Calculated properties

Calculations on SnPbGe2Si20 (P1) with HSE06 (remark: doubtful: it includes the strain energy of another functional's geometry) yield an alloy formation enthalpy from the Cm parent compounds SnGeSi10 and PbGeSi10 of -0.085 meV atom⁻¹.